Relaxed structures from a DFT study of Ni on B's site in BAs (F-43m)

They can include metastable forms and reference structures, such as a clean host or a free molecule. Learned potentials proposed many of the starting structures, and made any amorphous part.

A periodic cell (As108B107Ni, charge -2, net moment 1 μB), relaxed in HSE06:
216
Lattice="0 14.3535 0 -14.3535 0 0 0 0 14.3535" pbc="T T T"
B -9.57 -0.001 -0.001
B -4.779 0.003 0.003
B -11.95 2.404 0.021
B -7.177 2.393 0
B -9.56 4.793 0.004
B -0.001 4.783 -0.001
B -11.961 7.177 0
B -7.179 7.175 0
B -2.392 7.179 0.001
B -14.351 9.574 0.003
B -4.8 9.553 0.008
B -2.414 11.939 0.038
B -7.175 11.962 0.001
As -13.132 1.221 1.221
As -8.375 1.195 1.195
As -3.573 1.193 1.193
As -10.755 3.598 1.189
As -5.981 3.59 1.195
As -1.196 3.58 1.191
As -13.158 5.979 1.195
As -8.37 5.983 1.195
As -3.591 5.982 1.195
As -10.763 8.373 1.195
As -5.989 8.364 1.196
As -1.195 8.376 1.197
As -3.609 10.745 1.197
As -13.16 10.78 1.193
As -8.371 10.763 1.196
As -10.773 13.158 1.191
As -5.977 13.158 1.197
As -1.275 13.078 1.319
B -11.95 0.021 2.403
B -7.177 0 2.393
B -14.332 2.403 2.403
B -9.57 2.393 2.393
B -4.78 2.386 2.386
B -11.961 4.783 2.393
B -7.178 4.783 2.392
B -2.388 4.782 2.387
B -9.57 7.175 2.392
B -4.786 7.175 2.394
B 0 7.177 2.393
B -11.967 9.573 2.386
B -7.178 9.567 2.394
B -2.395 9.564 2.4
B -0.027 11.921 2.44
B -9.571 11.966 2.387
B -4.789 11.958 2.4
B -2.433 14.327 2.44
As -10.755 1.189 3.598
As -5.981 1.195 3.59
As -1.196 1.191 3.58
As -13.165 3.598 3.598
As -8.374 3.587 3.587
As -3.585 3.584 3.585
As -10.766 5.979 3.587
As -5.981 5.978 3.588
As -1.196 5.98 3.589
As -13.158 8.373 3.59
As -8.375 8.372 3.588
As -3.59 8.37 3.591
As -1.193 10.734 3.622
As -10.769 10.769 3.585
As -5.984 10.763 3.591
As -13.162 13.158 3.58
As -8.373 13.157 3.589
As -3.619 13.161 3.622
B -9.56 0.004 4.793
B -0.001 -0.001 4.783
B -11.961 2.393 4.783
B -7.178 2.392 4.783
B -2.388 2.387 4.782
B -14.35 4.793 4.793
B -9.57 4.783 4.783
B -4.783 4.782 4.782
B -11.961 7.175 4.783
B -7.177 7.176 4.784
B -2.393 7.175 4.787
B -0.005 9.547 4.808
B -9.572 9.57 4.782
B -4.785 9.569 4.787
B -11.966 11.966 4.782
B -7.178 11.961 4.787
B -2.397 11.956 4.793
B -4.807 14.349 4.808
As -13.158 1.195 5.979
As -8.37 1.195 5.983
As -3.59 1.195 5.982
As -10.766 3.587 5.979
As -5.981 3.588 5.978
As -1.196 3.589 5.98
As -13.159 5.983 5.983
As -8.374 5.98 5.98
As -3.589 5.979 5.979
As -10.765 8.372 5.978
As -5.981 8.373 5.981
As -1.195 8.363 5.992
As -13.158 10.763 5.982
As -8.374 10.764 5.979
As -3.589 10.764 5.987
As -10.764 13.157 5.98
As -5.99 13.158 5.992
As -1.196 13.157 5.981
B -11.961 0 7.177
B -7.179 0 7.175
B -2.392 0.001 7.179
B -9.57 2.392 7.175
B -4.786 2.394 7.175
B 0 2.393 7.177
B -11.961 4.783 7.175
B -7.177 4.784 7.176
B -2.393 4.787 7.175
B -9.569 7.176 7.176
B -4.784 7.178 7.178
B 0 7.175 7.175
B -11.96 9.567 7.175
B -7.176 9.57 7.178
B -2.391 9.569 7.182
B -9.567 11.961 7.175
B -4.784 11.962 7.182
B 0.001 11.962 7.179
As -10.763 1.195 8.373
As -5.989 1.196 8.364
As -1.195 1.197 8.376
As -13.158 3.59 8.373
As -8.375 3.588 8.372
As -3.59 3.591 8.37
As -10.765 5.978 8.372
As -5.981 5.981 8.373
As -1.195 5.992 8.363
As -13.157 8.364 8.364
As -8.372 8.373 8.373
As -3.587 8.376 8.376
As -10.763 10.763 8.37
As -5.977 10.766 8.376
As -1.193 10.766 8.377
As -13.156 13.158 8.376
As -8.362 13.158 8.363
As -3.587 13.16 8.377
B -0.005 4.808 9.547
B -9.546 14.349 9.547
B -14.351 0.003 9.574
B -4.8 0.008 9.554
B -11.967 2.386 9.574
B -7.178 2.394 9.567
B -2.395 2.4 9.564
B -9.571 4.782 9.57
B -4.784 4.787 9.569
B -11.959 7.175 9.567
B -7.176 7.178 9.57
B -2.391 7.181 9.569
B -14.346 9.554 9.554
B -9.567 9.569 9.569
B -4.779 9.574 9.574
B -11.954 11.958 9.564
B -7.172 11.962 9.569
B -2.382 11.972 9.579
As -3.609 1.197 10.745
As -1.193 3.622 10.734
As -13.156 10.745 10.745
As -10.732 13.161 10.734
As -13.16 1.193 10.78
As -8.371 1.195 10.763
As -10.769 3.585 10.769
As -5.984 3.591 10.763
As -13.158 5.982 10.763
As -8.374 5.979 10.764
As -3.589 5.987 10.764
As -10.763 8.37 10.763
As -5.977 8.376 10.766
As -1.193 8.377 10.766
As -8.366 10.764 10.764
As -3.581 10.773 10.773
As -5.976 13.16 10.766
As -1.185 13.168 10.785
B -2.414 0.038 11.94
B -0.027 2.44 11.921
B -14.316 11.94 11.94
B -11.913 14.327 11.921
B -7.175 0.001 11.962
B -9.571 2.387 11.966
B -4.789 2.4 11.958
B -11.966 4.783 11.966
B -7.178 4.787 11.961
B -2.397 4.793 11.956
B -9.566 7.175 11.961
B -4.784 7.181 11.962
B 0.001 7.179 11.962
B -11.954 9.564 11.958
B -7.172 9.569 11.962
B -2.382 9.579 11.972
B -9.56 11.956 11.956
B -4.774 11.972 11.972
As -1.275 1.319 13.079
As -13.035 13.079 13.079
As -10.773 1.191 13.158
As -5.977 1.197 13.158
As -13.162 3.58 13.158
As -8.373 3.589 13.157
As -3.619 3.622 13.161
As -10.764 5.98 13.157
As -5.99 5.992 13.158
As -1.196 5.981 13.157
As -13.156 8.376 13.158
As -8.362 8.363 13.158
As -3.587 8.377 13.16
As -10.732 10.734 13.161
As -5.976 10.766 13.16
As -1.185 10.784 13.168
As -8.372 13.157 13.157
As -3.569 13.168 13.168
B -2.433 2.44 14.327
B -4.807 4.808 14.349
B -9.546 9.547 14.349
B -11.913 11.921 14.327
Ni -0.071 14.282 14.282

A periodic cell (As108B107Ni, charge -1, net moment 2 μB), relaxed in HSE06:
216
Lattice="0 14.3535 0 -14.3535 0 0 0 0 14.3535" pbc="T T T"
B -7.175 2.393 -0.001
B -11.884 2.47 0.006
B -9.539 4.815 0.001
B -11.961 7.178 -0.001
B -7.178 7.176 -0.001
B -2.394 7.174 -0.001
B -4.817 9.537 0.001
B -0.005 9.566 -0.001
B -2.472 11.882 0.006
B -7.18 11.959 -0.001
B -4.788 14.349 -0.001
Ni -0.001 14.352 0.146
As -8.371 1.198 1.197
As -3.586 1.188 1.192
As -10.716 3.637 1.195
As -5.98 3.588 1.196
As -1.19 3.584 1.192
As -13.156 5.982 1.197
As -8.36 5.994 1.197
As -3.59 5.978 1.196
As -10.766 8.374 1.196
As -5.995 8.358 1.197
As -1.199 8.37 1.197
As -3.639 10.714 1.195
As -13.165 10.768 1.192
As -8.375 10.764 1.196
As -10.769 13.164 1.192
As -5.984 13.154 1.197
As -13.003 1.35 1.263
As -1.353 13.001 1.265
B -11.923 0.027 2.414
B -7.178 -0.001 2.393
B -14.326 2.43 2.414
B -9.558 2.401 2.396
B -4.783 2.386 2.388
B -11.953 4.795 2.396
B -7.173 4.786 2.393
B -2.388 4.781 2.388
B -9.568 7.18 2.393
B -4.788 7.172 2.393
B -0.001 7.176 2.393
B -11.968 9.571 2.388
B -7.182 9.566 2.393
B -2.402 9.557 2.396
B -0.029 11.921 2.415
B -9.572 11.966 2.388
B -4.797 11.951 2.396
B -2.432 14.325 2.415
As -10.738 1.199 3.612
As -5.981 1.194 3.591
As -1.187 1.186 3.566
As -13.155 3.616 3.612
As -8.366 3.591 3.593
As -3.584 3.583 3.583
As -10.762 5.987 3.593
As -5.979 5.977 3.59
As -1.196 5.98 3.591
As -13.16 8.372 3.591
As -8.376 8.375 3.59
As -3.593 8.365 3.593
As -1.2 10.736 3.612
As -10.771 10.769 3.583
As -5.989 10.761 3.593
As -13.168 13.166 3.566
As -8.374 13.158 3.591
As -3.618 13.153 3.613
B -9.552 0.004 4.801
B -0.001 -0.001 4.778
B -11.957 2.397 4.789
B -7.174 2.392 4.788
B -2.384 2.383 4.773
B -14.349 4.801 4.801
B -9.568 4.786 4.786
B -4.781 4.78 4.783
B -11.961 7.18 4.788
B -7.178 7.176 4.785
B -2.394 7.172 4.788
B -9.574 9.572 4.783
B -4.788 9.566 4.786
B -0.006 9.551 4.802
B -11.971 11.969 4.773
B -7.182 11.96 4.788
B -2.399 11.955 4.789
B -4.803 14.348 4.802
As -13.158 1.196 5.977
As -8.364 1.196 5.99
As -3.587 1.193 5.977
As -10.763 3.591 5.984
As -5.977 3.587 5.981
As -1.194 3.586 5.977
As -13.157 5.989 5.99
As -8.373 5.981 5.982
As -3.588 5.976 5.981
As -10.767 8.376 5.981
As -5.983 8.371 5.982
As -1.198 8.363 5.99
As -13.161 10.766 5.977
As -8.378 10.765 5.981
As -3.592 10.761 5.985
As -10.768 13.159 5.977
As -5.991 13.156 5.99
As -1.197 13.156 5.977
B -11.963 0 7.175
B -7.178 -0.001 7.182
B -9.567 2.393 7.179
B -4.782 2.39 7.175
B 0 2.391 7.175
B -11.96 4.786 7.179
B -7.176 4.784 7.177
B -2.392 4.78 7.175
B -9.57 7.178 7.177
B -4.785 7.174 7.177
B -0.001 7.176 7.182
B -11.963 9.572 7.175
B -7.179 9.568 7.177
B -2.395 9.566 7.179
B -9.573 11.962 7.175
B -4.788 11.959 7.179
B -0.002 11.961 7.176
B -2.392 14.352 7.176
As -10.765 1.196 8.372
As -5.983 1.195 8.368
As -1.196 1.194 8.373
As -13.158 3.588 8.372
As -8.372 3.589 8.374
As -3.587 3.586 8.372
As -10.765 5.981 8.374
As -5.981 5.979 8.373
As -1.196 5.981 8.368
As -13.159 8.371 8.368
As -8.374 8.373 8.373
As -3.59 8.371 8.374
As -10.768 10.766 8.372
As -5.983 10.763 8.374
As -1.198 10.764 8.372
As -13.159 13.158 8.373
As -8.372 13.157 8.368
As -3.59 13.156 8.372
B -4.795 0 9.559
B -0.001 -0.001 9.571
B -11.964 2.39 9.57
B -7.175 2.392 9.567
B -2.393 2.391 9.569
B -9.569 4.784 9.57
B -4.784 4.782 9.568
B -0.002 4.794 9.559
B -11.961 7.179 9.567
B -7.178 7.176 9.568
B -2.394 7.173 9.567
B -9.571 9.57 9.568
B -4.786 9.568 9.57
B 0 9.559 9.559
B -11.962 11.961 9.569
B -7.18 11.96 9.567
B -2.391 11.963 9.57
B -9.56 14.352 9.559
As -13.159 1.195 10.771
As -8.371 1.197 10.761
As -3.604 1.19 10.752
As -10.766 3.588 10.766
As -5.98 3.588 10.764
As -1.192 3.602 10.752
As -13.157 5.983 10.761
As -8.373 5.98 10.765
As -3.589 5.979 10.764
As -10.766 8.373 10.764
As -5.982 8.372 10.765
As -1.198 8.369 10.761
As -13.163 10.75 10.752
As -8.375 10.764 10.764
As -3.589 10.765 10.766
As -10.751 13.162 10.752
As -5.984 13.155 10.761
As -1.196 13.157 10.771
B -2.413 0.009 11.945
B -0.01 2.412 11.945
B -14.345 11.94 11.945
B -11.941 14.344 11.945
B -7.178 -0.001 11.959
B -9.565 2.392 11.96
B -4.787 2.392 11.959
B -11.961 4.789 11.96
B -7.175 4.785 11.959
B -2.394 4.785 11.959
B -9.569 7.179 11.959
B -4.786 7.173 11.959
B -0.001 7.176 11.959
B -11.961 9.567 11.959
B -7.18 9.567 11.959
B -2.394 9.563 11.961
B -9.568 11.96 11.959
B -4.79 11.96 11.961
As -1.246 1.245 13.099
As -13.108 13.108 13.099
As -10.762 1.203 13.158
As -5.981 1.194 13.156
As -13.151 3.592 13.158
As -8.368 3.593 13.157
As -3.603 3.601 13.16
As -10.761 5.985 13.157
As -5.985 5.984 13.157
As -1.196 5.979 13.156
As -13.159 8.373 13.156
As -8.37 8.368 13.157
As -3.594 8.367 13.157
As -10.752 10.751 13.16
As -5.987 10.759 13.157
As -1.204 10.76 13.158
As -3.593 13.15 13.158
As -8.374 13.158 13.156
B -2.41 2.408 14.339
B -11.945 11.944 14.339
B -9.567 0.003 14.352
B -14.35 4.786 14.352
B -4.795 4.793 14.351
B -9.561 9.559 14.351

A periodic cell (As108B107Ni, net moment 3 μB), relaxed in HSE06:
216
Lattice="0 14.3535 0 -14.3535 0 0 0 0 14.3535" pbc="T T T"
B -9.566 0 0
B -4.787 0 0
Ni 0 0 0
B -11.931 2.423 0.003
B -7.177 2.394 0
B -9.555 4.798 -0.001
B -4.798 4.798 0
B 0 4.787 0
B -11.96 7.177 0
B -7.177 7.177 0
B -2.393 7.177 0
B -9.555 9.556 0
B -4.798 9.556 0
B 0 9.566 0
B -2.423 11.931 0.003
B -7.177 11.96 0
As -8.371 1.197 1.197
As -3.591 1.195 1.195
As -10.742 3.611 1.198
As -5.982 3.59 1.196
As -1.195 3.591 1.195
As -13.157 5.982 1.197
As -8.367 5.986 1.197
As -3.59 5.982 1.196
As -10.763 8.371 1.196
As -5.986 8.367 1.197
As -1.197 8.371 1.197
As -3.611 10.743 1.198
As -13.158 10.763 1.195
As -8.371 10.763 1.196
As -10.762 13.159 1.195
As -5.982 13.157 1.197
As -13.062 1.291 1.291
As -1.291 13.062 1.291
B -11.931 0.003 2.423
B -7.177 0 2.393
B -14.35 2.423 2.423
B -9.563 2.395 2.395
B -4.785 2.392 2.392
B -11.958 4.79 2.395
B -7.176 4.786 2.393
B -2.392 4.786 2.392
B -9.567 7.178 2.393
B -4.786 7.176 2.393
B 0 7.177 2.393
B -11.961 9.568 2.392
B -7.177 9.567 2.393
B -2.395 9.564 2.395
B -0.003 11.931 2.423
B -9.568 11.962 2.392
B -4.79 11.959 2.395
B -2.423 14.35 2.423
As -10.742 1.198 3.611
As -5.982 1.197 3.59
As -1.195 1.195 3.591
As -13.155 3.611 3.611
As -8.37 3.591 3.591
As -3.587 3.587 3.587
As -10.762 5.984 3.591
As -5.98 5.98 3.589
As -1.196 5.982 3.59
As -13.157 8.371 3.59
As -8.373 8.373 3.589
As -3.591 8.37 3.591
As -1.198 10.743 3.611
As -10.766 10.766 3.587
As -5.984 10.763 3.591
As -13.158 13.159 3.591
As -8.371 13.157 3.59
As -3.611 13.155 3.611
B -9.555 0 4.798
B -4.798 0 4.798
B 0 0 4.787
B -11.958 2.395 4.79
B -7.176 2.393 4.786
B -2.392 2.392 4.785
B -9.568 4.785 4.785
B -4.784 4.784 4.784
B 0 4.798 4.798
B -11.96 7.178 4.786
B -7.177 7.177 4.785
B -2.393 7.176 4.786
B -9.569 9.57 4.784
B -4.785 9.568 4.785
B 0.001 9.556 4.798
B -11.961 11.962 4.785
B -7.177 11.96 4.786
B -2.395 11.959 4.79
As -13.157 1.197 5.982
As -8.367 1.197 5.986
As -3.59 1.197 5.982
As -10.762 3.591 5.984
As -5.98 3.589 5.98
As -1.196 3.59 5.982
As -13.156 5.986 5.986
As -8.372 5.981 5.981
As -3.589 5.98 5.98
As -10.764 8.373 5.98
As -5.981 8.372 5.981
As -1.197 8.367 5.986
As -13.157 10.763 5.982
As -8.373 10.764 5.98
As -3.591 10.763 5.984
As -10.763 13.157 5.982
As -5.986 13.156 5.986
As -1.197 13.157 5.982
B -11.96 0 7.177
B -7.177 0 7.177
B -2.393 0 7.177
B -9.567 2.393 7.177
B -4.786 2.393 7.176
B 0 2.394 7.177
B -11.96 4.786 7.177
B -7.177 4.785 7.177
B -2.393 4.786 7.176
B -9.568 7.177 7.177
B -4.785 7.177 7.177
B 0 7.177 7.177
B -11.96 9.567 7.176
B -7.177 9.569 7.177
B -2.393 9.567 7.177
B -9.567 11.96 7.176
B -4.786 11.96 7.177
B 0 11.96 7.177
As -10.763 1.197 8.371
As -5.986 1.197 8.367
As -1.197 1.197 8.371
As -13.157 3.59 8.371
As -8.373 3.589 8.373
As -3.591 3.591 8.37
As -10.764 5.98 8.373
As -5.981 5.981 8.372
As -1.197 5.986 8.367
As -13.156 8.367 8.367
As -8.372 8.372 8.372
As -3.589 8.373 8.373
As -10.762 10.763 8.37
As -5.98 10.764 8.373
As -1.196 10.763 8.371
As -13.156 13.157 8.371
As -8.367 13.156 8.367
As -3.59 13.157 8.371
B -9.555 0 9.555
B -4.798 0 9.555
B 0 0 9.566
B -11.961 2.392 9.568
B -7.177 2.393 9.567
B -2.395 2.395 9.563
B -9.569 4.784 9.569
B -4.785 4.785 9.568
B 0.001 4.798 9.555
B -11.96 7.176 9.567
B -7.177 7.177 9.569
B -2.393 7.178 9.567
B -9.568 9.568 9.568
B -4.784 9.57 9.569
B 0 9.556 9.555
B -11.958 11.959 9.563
B -7.176 11.96 9.567
B -2.392 11.962 9.568
As -3.611 1.198 10.743
As -1.198 3.611 10.743
As -13.155 10.743 10.743
As -10.742 13.155 10.743
As -13.158 1.195 10.762
As -8.371 1.196 10.763
As -10.766 3.587 10.766
As -5.983 3.591 10.762
As -13.157 5.982 10.763
As -8.373 5.98 10.764
As -3.591 5.984 10.763
As -10.762 8.37 10.763
As -5.98 8.373 10.764
As -1.196 8.371 10.763
As -8.37 10.763 10.762
As -3.587 10.766 10.766
As -5.982 13.157 10.763
As -1.195 13.159 10.762
B -2.423 0.003 11.931
B -0.003 2.423 11.931
B -14.35 11.931 11.931
B -11.931 14.35 11.931
B -7.177 0 11.96
B -9.568 2.392 11.962
B -4.79 2.395 11.958
B -11.961 4.786 11.962
B -7.177 4.786 11.96
B -2.395 4.79 11.958
B -9.567 7.176 11.96
B -4.786 7.178 11.96
B 0 7.177 11.96
B -11.958 9.564 11.958
B -7.176 9.567 11.96
B -2.392 9.568 11.962
B -9.563 11.959 11.958
B -4.785 11.962 11.961
As -1.291 1.291 13.062
As -13.062 13.063 13.062
As -10.762 1.195 13.158
As -5.982 1.197 13.157
As -13.158 3.591 13.158
As -8.371 3.59 13.157
As -3.611 3.611 13.155
As -10.763 5.982 13.157
As -5.986 5.986 13.156
As -1.197 5.982 13.157
As -13.157 8.371 13.157
As -8.367 8.367 13.156
As -3.59 8.371 13.157
As -10.743 10.743 13.155
As -5.982 10.763 13.157
As -1.195 10.763 13.158
As -8.371 13.157 13.157
As -3.591 13.159 13.158
B -2.423 2.423 14.35
B -11.931 11.931 14.35

A periodic cell (As108B107Ni, charge -1, net moment 2 μB), relaxed in HSE06:
216
Lattice="0 14.3535 0 -14.3535 0 0 0 0 14.3535" pbc="T T T"
Ni -14.208 0 0
B -9.577 0 0
B -4.783 0 0
B -11.94 2.432 0.028
B -7.179 2.392 0.001
B -9.553 4.802 0.005
B -4.795 4.794 -0.001
B -0.002 4.787 0.004
B -11.961 7.177 0
B -7.173 7.177 0
B -2.395 7.177 0
B -4.796 9.559 0.001
B -2.41 11.941 0.009
B -7.179 11.962 -0.001
As -8.377 1.197 1.196
As -3.583 1.196 1.195
As -10.742 3.617 1.199
As -5.982 3.589 1.197
As -1.196 3.593 1.203
As -13.158 5.983 1.198
As -8.364 5.99 1.197
As -3.593 5.984 1.197
As -10.764 8.373 1.195
As -5.986 8.372 1.195
As -1.198 8.374 1.195
As -13.163 10.768 1.189
As -8.377 10.767 1.193
As -3.602 10.751 1.191
As -1.256 13.108 1.245
As -10.788 13.167 1.186
As -5.981 13.159 1.195
As -13.09 1.352 1.352
B -11.94 0.029 2.431
B -7.179 0.001 2.391
B -9.565 2.398 2.398
B -4.784 2.39 2.39
B -11.958 4.796 2.402
B -7.175 4.787 2.394
B -2.394 4.79 2.393
B -9.567 7.181 2.393
B -4.788 7.18 2.393
B -0.002 7.179 2.393
B -11.966 9.572 2.387
B -7.179 9.573 2.391
B -2.395 9.568 2.393
B -0.016 11.945 2.409
B -9.582 11.97 2.383
B -4.785 11.962 2.392
B -2.409 14.344 2.412
B -14.348 2.471 2.471
As -10.742 1.2 3.617
As -5.982 1.197 3.589
As -1.196 1.203 3.592
As -13.159 3.638 3.638
As -8.37 3.592 3.591
As -3.588 3.588 3.588
As -10.762 5.988 3.592
As -5.98 5.982 3.589
As -1.198 5.986 3.593
As -13.158 8.375 3.589
As -8.373 8.377 3.587
As -3.591 8.374 3.588
As -10.771 10.77 3.583
As -5.982 10.767 3.586
As -1.195 10.752 3.602
As -13.163 13.165 3.585
As -8.377 13.16 3.586
As -3.602 13.163 3.602
B -9.553 0.005 4.802
B -4.795 -0.001 4.794
B -0.002 0.004 4.787
B -11.958 2.402 4.796
B -7.175 2.394 4.787
B -2.394 2.393 4.789
B -9.568 4.787 4.787
B -4.785 4.785 4.785
B 0 4.816 4.816
B -11.961 7.181 4.787
B -7.178 7.179 4.784
B -2.396 7.18 4.785
B -9.571 9.573 4.78
B -4.787 9.571 4.783
B -0.003 9.56 4.793
B -11.966 11.967 4.782
B -7.179 11.963 4.781
B -2.395 11.961 4.786
As -13.158 1.199 5.983
As -8.364 1.197 5.99
As -3.593 1.198 5.983
As -10.762 3.592 5.988
As -5.98 3.59 5.982
As -1.198 3.594 5.986
As -13.157 5.995 5.994
As -8.372 5.982 5.982
As -3.589 5.981 5.981
As -10.764 8.376 5.978
As -5.981 8.374 5.98
As -1.197 8.369 5.984
As -13.158 10.765 5.979
As -8.373 10.766 5.976
As -3.591 10.765 5.979
As -10.764 13.159 5.98
As -5.986 13.158 5.982
As -1.198 13.159 5.98
B -11.961 0 7.177
B -7.173 0 7.177
B -2.395 0 7.176
B -9.567 2.393 7.181
B -4.788 2.393 7.179
B -0.002 2.394 7.179
B -11.961 4.787 7.181
B -7.178 4.785 7.178
B -2.396 4.786 7.179
B -9.57 7.177 7.177
B -4.786 7.177 7.176
B -0.001 7.177 7.177
B -11.961 9.567 7.172
B -7.178 9.569 7.175
B -2.396 9.568 7.174
B -9.567 11.961 7.172
B -4.788 11.961 7.174
B -0.002 11.96 7.174
As -10.764 1.195 8.373
As -5.986 1.196 8.371
As -1.198 1.195 8.373
As -13.158 3.589 8.374
As -8.373 3.588 8.377
As -3.591 3.589 8.374
As -10.764 5.978 8.375
As -5.981 5.98 8.373
As -1.197 5.985 8.369
As -13.157 8.359 8.359
As -8.372 8.372 8.372
As -3.59 8.373 8.372
As -10.762 10.762 8.365
As -5.98 10.764 8.371
As -1.198 10.76 8.367
As -13.158 13.155 8.37
As -8.364 13.157 8.363
As -3.593 13.156 8.37
B 0 9.538 9.537
B -4.796 0.001 9.559
B -11.966 2.387 9.571
B -7.179 2.391 9.572
B -2.395 2.393 9.567
B -9.571 4.781 9.573
B -4.787 4.783 9.57
B -0.003 4.794 9.56
B -11.961 7.173 9.567
B -7.178 7.175 9.569
B -2.396 7.174 9.568
B -9.568 9.567 9.567
B -4.785 9.569 9.568
B -11.959 11.952 9.557
B -7.175 11.96 9.566
B -2.394 11.961 9.564
B -9.553 14.349 9.551
B -0.002 14.35 9.566
As -13.159 10.716 10.715
As -10.742 13.154 10.737
As -13.163 1.189 10.768
As -8.377 1.194 10.767
As -3.602 1.191 10.75
As -10.771 3.584 10.77
As -5.982 3.587 10.767
As -1.195 3.602 10.751
As -13.158 5.979 10.765
As -8.373 5.977 10.766
As -3.591 5.98 10.765
As -10.762 8.366 10.761
As -5.98 8.372 10.764
As -1.198 8.368 10.76
As -8.37 10.762 10.762
As -3.588 10.765 10.765
As -5.982 13.157 10.764
As -1.197 13.15 10.761
B -2.41 0.009 11.94
B -0.016 2.409 11.944
B -14.349 11.883 11.882
B -11.94 14.326 11.922
B -7.179 -0.001 11.962
B -9.582 2.384 11.97
B -4.785 2.392 11.961
B -11.966 4.782 11.967
B -7.179 4.781 11.962
B -2.395 4.786 11.96
B -9.567 7.173 11.96
B -4.788 7.174 11.96
B -0.002 7.175 11.96
B -11.959 9.558 11.952
B -7.175 9.567 11.959
B -2.394 9.564 11.96
B -9.565 11.956 11.956
B -4.784 11.963 11.963
As -13.091 13.002 13.001
As -1.255 1.245 13.108
As -10.788 1.187 13.167
As -5.981 1.195 13.158
As -13.163 3.585 13.164
As -8.377 3.587 13.16
As -3.602 3.603 13.162
As -10.764 5.981 13.159
As -5.986 5.982 13.158
As -1.198 5.98 13.158
As -13.158 8.371 13.155
As -8.364 8.364 13.156
As -3.593 8.37 13.156
As -10.742 10.737 13.154
As -5.982 10.765 13.157
As -1.197 10.761 13.15
As -8.377 13.157 13.157
As -3.583 13.158 13.158
B -2.409 2.413 14.344
B -9.553 9.552 14.348
B -0.002 9.567 14.349
B -11.94 11.923 14.325
